crystal, space group, case, method, surface energy γ [J/m^2]
monoclinic Tl2SiTe4, "P21/c, no. 14", (110) facet, r2SCAN+rVV10, 0.2